MoCoCu2 [Amm2]; SevenNet-0 (machine-learned potential); formation energy 0.2 eV/atom
BiSb [P63mc]; PBEsol; formation energy 0.2 eV/atom
LiCo3C [Pm-3m]; PET-OMat-S (machine-learned potential); formation energy 0.0 eV/atom
CdZnSi2O6 [C2/c]; SevenNet-0 (machine-learned potential); formation energy -2.2 eV/atom